DFT results

r²SCAN+rVV10 run on monoclinic Ba2GeS4 (P21/m, #11) (remark: without LO-TO splitting) finished: highest zone-center phonon frequency = 410 cm⁻¹